First-principles data

Task: estimate the DFT-r2SCAN result for the Fe₃TmSi₂ (213̄2) surface in P6/mmm.
Answer: WF 4.08 eV

Task: estimate the DFT-PBEsol result for the (100) surface of NaTl-type LiZn in Fd-3m.
Answer: WF 3.32 eV

Task: estimate the DFT-r2SCAN result for the Rh₂Mo (113) surface in Pnma.
Answer: WF 4.78 eV

Task: estimate the DFT-r2SCAN result for the CoMn₃ (131) surface in Cmcm.
Answer: WF 3.84 eV

Q: What does DFT-r2SCAN give for the BiMg₂N (101̄4) surface in R3̄m?
A: The WF is 3.85 eV.

Q: What does DFT-r2SCAN give for the PbFeCo₂ (100) surface in Fm3̄m?
A: The WF is 4.05 eV.

Q: What does DFT-r2SCAN give for the TaScN₂ (0001) surface in P6₃/mmc?
A: The WF is 3.47 eV.

Task: estimate the DFT-r2SCAN result for the CoUAs₂ (103) surface in P4/nmm.
Answer: WF 4.11 eV

Task: estimate the DFT-r2SCAN result for the GaTa₂ (332) surface in I4/mcm.
Answer: WF 4.40 eV

Task: estimate the DFT-r2SCAN result for the ordered Hf₀.₂₅Zr₀.₇₅N (101̄2) surface in P3̄m1.
Answer: WF 3.56 eV

Q: What does r2SCAN+rVV10 give for the InPdMg (210) surface in F4̄3m?
A: The WF is 4.12 eV.

Task: estimate the DFT-r2SCAN result for the (101) surface of Ca2Cu3Ge5 in Ibam.
Answer: WF 4.01 eV